DFT results

We ran mTASK on GaSb [Fm-3m] and found that its DOS near E<sub>F</sub> (about ±0.2 eV) is 0.499 states/eV per atom and its ⟨v<sub>F</sub>⟩ is 12.59 10⁵ m/s.
When TaVNi<sub>2</sub>Al<sub>2</sub> [P-4m2] is calculated with PBEsol, the E<sub>f</sub> is -0.25 eV per atom.
When ordered Hg<sub>0.75</sub>Zn<sub>0.25</sub>S<sub>0.5</sub>Te<sub>0.5</sub> [Amm2] is calculated with OFR2, the E<sub>f</sub> is -0.26 eV per atom.
We ran MS1 on SrPbBr4 [P4/mmm] and found that its atomic volume is 34.2 Å³/atom.
When SrKTlO<sub>2</sub> [C2/m] is calculated with evGW0@r2SCAN, the computed electronic band gap is 3.20 eV.
When ZrSnO<sub>4</sub> [I-4m2] (under biaxial strain of +1.6% in the (001) plane) is calculated with PBEsol, the strain-induced change in total energy is 4.981 meV/atom and the avg. in-plane stress (+ = tension) is 3.684 GPa.
We ran HISS+SOC on MgW2Si2 [P4/mbm] and found that its computed electronic band gap is 0.00 eV.
We ran PET-OMat-S (machine-learned potential) on HfTiSn4 [I422] and found that its ω<sub>max</sub>(Γ) of the simulation cell is 234.7 1/cm.
We ran HSE06+D3(BJ) on InGaTe<sub>3</sub> [Cmc2<sub>1</sub>] (uniaxial strain ∥ [100]: +1.5%) and found that its computed electronic band gap is 0.94 eV.
We ran PET-MAD-S 1.6 (machine-learned potential) on FrCsIn<sub>2</sub>S<sub>4</sub> [C2] and found that its E<sub>f</sub> is -1.16 eV per atom.
When Mg<sub>2</sub>ZrRh<sub>4</sub>Ge [P4/mmm] is calculated with r2SCAN+SOC, the DOS near E<sub>F</sub> (about ±0.2 eV) is 0.254 states/eV per atom.
When Ba<sub>2</sub>Ca<sub>2</sub>As<sub>2</sub>O [I4/mmm] is calculated with PBEsol, the harmonic average of the effective mass of holes over crystal directions is 0.200 m_e, the polycrystalline shear modulus in the Voigt-Reuss-Hill approximation is 32.82 GPa, the Hill-averaged Young's modulus is 80.70 GPa, the c<sub>11</sub> is 105.6 GPa and the c<sub>12</sub> is 32.39 GPa.